First-principles data

Crystal & Symmetry & System & Theory & Volume per atom [Å^3/atom] \\
\hline
monoclinic Sc$_8$Pt$_4$Cu$_2$ZnCd & P2/m & -2.4% biaxial strain in the (001) plane & DFT (r2SCAN) & 17.6 \\